We ran r²SCAN+rVV10 on Ge₆SnSe₈ (R3̄) and found that its electron band mass is 0.68 mₑ.
We ran rev-vdW-DF2 on Pt₂Mo (Immm) (at a pressure of 8 GPa) and found that its electronic DOS in a window of about ±0.2 eV centered on the Fermi energy is 0.592 states/eV per atom and its mean Fermi speed is 5.516 10⁵ m/s.